| formula | symmetry | case | functional | net spin moment of the cell [μB] | largest spin moment on one atom [μB] |
|---|---|---|---|---|---|
| Ba2LaCu5S6 | #12 | nitrogen-on-sulfur substitution (3-fold site), on 1 of 12 sublattice sites | DFT-r2SCAN | 1 | 0.181 |